Formula, Space group, Functional, Remark, Result
Fe1 Nb1 Ti2, P4/mmm, DFT (r2SCAN), -, stiffness matrix element C11 235 GPa; stiffness matrix element C12 80.7 GPa; stiffness matrix element C13 101 GPa; stiffness matrix element C33 197 GPa; stiffness matrix element C44 67.2 GPa; stiffness matrix element C66 26.2 GPa
Ca2 Cu1 Ge2 Si1, Fmmm, DFT (r2SCAN), -, stiffness matrix element C11 186 GPa; stiffness matrix element C12 17.7 GPa; stiffness matrix element C13 48.3 GPa; stiffness matrix element C22 100 GPa; stiffness matrix element C23 18.4 GPa; stiffness matrix element C33 182 GPa
Hf1 Mn1 O12 S3, R3c, r²SCAN+U, -, stiffness matrix element C11 90.1 GPa; stiffness matrix element C12 38.9 GPa; stiffness matrix element C13 72.3 GPa; stiffness matrix element C33 98.9 GPa; stiffness matrix element C44 48.8 GPa; stiffness matrix element C14 -14.9 GPa
YCo3P2, Pmmn, DFT (r2SCAN), -, stiffness matrix element C44 101 GPa; stiffness matrix element C55 115 GPa; stiffness matrix element C66 128 GPa
Ba2GeSe2S2, P21/m, r²SCAN+rVV10, -, stiffness matrix element C11 50.5 GPa; stiffness matrix element C12 12.5 GPa; stiffness matrix element C13 28.0 GPa; stiffness matrix element C22 64.3 GPa; stiffness matrix element C23 18.8 GPa; stiffness matrix element C33 68.0 GPa
Ru1 W8, I4/mmm, DFT (r2SCAN), -, stiffness matrix element C11 514 GPa; stiffness matrix element C12 212 GPa; stiffness matrix element C13 220 GPa; stiffness matrix element C33 518 GPa; stiffness matrix element C44 142 GPa; stiffness matrix element C66 134 GPa
O1 Se1 Sr2, P4/nmm, r²SCAN+rVV10, elastically unstable, stiffness matrix element C11 48.6 GPa; stiffness matrix element C12 101 GPa; stiffness matrix element C13 21.3 GPa; stiffness matrix element C33 108 GPa; stiffness matrix element C44 18.1 GPa; stiffness matrix element C66 45.6 GPa
La2PtZnIn, P21/m, DFT (r2SCAN), -, stiffness matrix element C46 -0.7 GPa
F6 Hf1 Sn1, P2/c, r²SCAN+rVV10, -, stiffness matrix element C11 99.5 GPa; stiffness matrix element C12 29.1 GPa; stiffness matrix element C13 61.4 GPa; stiffness matrix element C22 42.5 GPa; stiffness matrix element C23 30.9 GPa; stiffness matrix element C33 177 GPa
Li3AlH6 (trilithium hexahydroaluminate), R-3, DFT (r2SCAN), -, stiffness matrix element C11 77.2 GPa; stiffness matrix element C12 16.9 GPa; stiffness matrix element C13 19.8 GPa; stiffness matrix element C33 67.0 GPa; stiffness matrix element C44 27.6 GPa; stiffness matrix element C14 -4.4 GPa
Sr2PdPtO6, R-3, DFT (r2SCAN), -, stiffness matrix element C15 7.0 GPa
B1 S2 Se1 Y4, I-4m2, DFT (r2SCAN), -, stiffness matrix element C11 222 GPa; stiffness matrix element C12 27.4 GPa; stiffness matrix element C13 27.7 GPa; stiffness matrix element C33 181 GPa; stiffness matrix element C44 46.6 GPa; stiffness matrix element C66 49.9 GPa
Co1 O5 Te2, Pbcn, r²SCAN+U, -, stiffness matrix element C44 34.1 GPa; stiffness matrix element C55 55.9 GPa; stiffness matrix element C66 27.7 GPa
Ga1 Rh2 Zn6, C2/m, DFT (r2SCAN), -, stiffness matrix element C46 2.4 GPa
Ti2AuC, Cmcm, DFT (r2SCAN), -, stiffness matrix element C44 88.0 GPa; stiffness matrix element C55 90.1 GPa; stiffness matrix element C66 26.1 GPa
Ba4MnGa2S6F4, Cmce, DFT (r2SCAN), -, stiffness matrix element C44 29.2 GPa; stiffness matrix element C55 29.5 GPa; stiffness matrix element C66 30.2 GPa
Cu6 Ga5 Mg2, Pm-3, DFT (r2SCAN), -, stiffness matrix element C11 183 GPa; stiffness matrix element C12 70.8 GPa; stiffness matrix element C44 52.0 GPa
Ba2 In3 Pt1, Cm, DFT (r2SCAN), -, stiffness matrix element C11 46.9 GPa; stiffness matrix element C12 31.9 GPa; stiffness matrix element C13 23.1 GPa; stiffness matrix element C22 80.3 GPa; stiffness matrix element C23 33.3 GPa; stiffness matrix element C33 69.5 GPa
Mo1 Ta1 Ti1, C2/m, DFT (r2SCAN), -, stiffness matrix element C11 293 GPa; stiffness matrix element C12 148 GPa; stiffness matrix element C13 123 GPa; stiffness matrix element C22 278 GPa; stiffness matrix element C23 147 GPa; stiffness matrix element C33 297 GPa
Ba2 Ir1 Ni2, R-3m, r²SCAN+rVV10, -, stiffness matrix element C11 131 GPa; stiffness matrix element C12 50.2 GPa; stiffness matrix element C13 2.5 GPa; stiffness matrix element C33 36.2 GPa; stiffness matrix element C44 -0.1 GPa; stiffness matrix element C14 -0.1 GPa
NbBSe, R-3m, r²SCAN+rVV10, -, stiffness matrix element C11 284 GPa; stiffness matrix element C12 59.9 GPa; stiffness matrix element C13 18.7 GPa; stiffness matrix element C33 76.8 GPa; stiffness matrix element C44 19.8 GPa; stiffness matrix element C14 1.2 GPa
NdFe3(BO3)4 (neodymium iron borate), R32, r²SCAN+U, -, stiffness matrix element C11 327 GPa; stiffness matrix element C12 191 GPa; stiffness matrix element C13 112 GPa; stiffness matrix element C33 206 GPa; stiffness matrix element C44 50.7 GPa; stiffness matrix element C14 27.9 GPa
C13H9ClO2, P-1, r²SCAN+rVV10, -, stiffness matrix element C45 0.9 GPa; stiffness matrix element C46 1.1 GPa; stiffness matrix element C56 -0.3 GPa
C5H5NICl (pyridine iodine monochloride), P-1, r²SCAN+rVV10, -, stiffness matrix element C44 3.3 GPa; stiffness matrix element C55 9.3 GPa; stiffness matrix element C66 5.9 GPa; stiffness matrix element C14 2.0 GPa; stiffness matrix element C15 3.5 GPa; stiffness matrix element C16 1.7 GPa